Calculated properties

compound & symmetry & system & method & remark & strain perpendicular to the (001) plane [%] \\
\hline
CoPd$_2$Zn & P4mm, #99 & +0.75% biaxial strain in the (001) plane & DFT-PBEsol & - & -1.222 \\
MnPt$_3$Ni$_4$ & P4/mmm, #123 & +1% biaxial strain in the (001) plane & DFT-PBEsol & not the ground state & -1.618 \\
Mn$_8$Ge & I4/mmm, #139 & -1.6% biaxial strain in the (001) plane & DFT (r2SCAN) & - & 2.001 \\
FePd$_6$Sb & P4/mmm, #123 & +3% biaxial strain in the (001) plane & DFT-PBEsol & - & -4.021 \\
FePt$_4$Zn & P4/mmm, #123 & -1.5% biaxial strain in the (001) plane & DFT-PBEsol & - & 1.806 \\
Ru$_2$Al$_3$ & I4/mmm, #139 & -0.5% biaxial strain in the (001) plane & DFT (r2SCAN) & - & 0.390 \\
Sr2SnO4 & P42/ncm & +1.2% biaxial strain in the (001) plane & DFT (r2SCAN) & - & -0.953 \\
TiRh$_4$Zn$_2$Ge & P4/mmm, #123 & +2% biaxial strain in the (001) plane & DFT (r2SCAN) & - & -2.560 \\
Ti$_2$FeAuCo$_2$Al$_2$ & P-4m2, #115 & -0.75% biaxial strain in the (001) plane & DFT-PBEsol & - & 0.862 \\
Ni5CuGa4 & P4/mmm & -1.6% biaxial strain in the (001) plane & DFT (r2SCAN) & - & 2.692 \\
LiCd2GaS4 & I-4 & +1.5% biaxial strain in the (001) plane & hybrid DFT (HSE06) & - & -1.890 \\
tetragonal CsO2 & I4/mmm & +1.2% biaxial strain in the (001) plane & DFT (r2SCAN) & - & -0.161 \\
Ru$_2$CoPt$_4$Cu & P4/mmm, #123 & -1.5% biaxial strain in the (001) plane & DFT-PBEsol & - & 1.665 \\
CuZr$_2$Sb$_3$ & P-4m2, #115 & -1% biaxial strain in the (001) plane & DFT-PBEsol & - & 0.897 \\
ZrTa2Fe3 & P4/mmm & +1.2% biaxial strain in the (001) plane & DFT-PBEsol & - & -1.286 \\
NbAu & P4/mmm, #123 & -1% biaxial strain in the (001) plane & DFT (r2SCAN) & - & 1.345 \\
Ni$_8$CuRhAl$_{10}$ & I4/mmm, #139 & +4.5% biaxial strain in the (001) plane & DFT (r2SCAN) & - & -4.961 \\
Ge$_4$SeTe$_3$ & Cm, #8 & -1.2% biaxial strain in the (001) plane & hybrid DFT (HSE06) & - & 1.036 \\
anatase (titania) & - & -2% biaxial strain in the (001) plane & DFT-PBEsol & - & 3.316 \\
La1 O1 Se2 Te1 & P4/nmm, #129 & +2.25% biaxial strain in the (001) plane & DFT (r2SCAN) & - & -1.382 \\
chalcopyrite copper aluminum telluride & - & +1.5% biaxial strain in the (001) plane & hybrid DFT (HSE06) & - & -1.672 \\
CoCuAuNi$_2$ & P4mm, #99 & +1.6% biaxial strain in the (001) plane & DFT-PBEsol & - & -2.789 \\
Zr$_4$Co$_3$NiSi$_4$ & I-42m, #121 & +0.5% biaxial strain in the (001) plane & DFT-PBEsol & - & -0.400 \\
TaVO5 & Pmc21 & +3% biaxial strain in the (001) plane & DFT-PBEsol & doubtful & -1.314 \\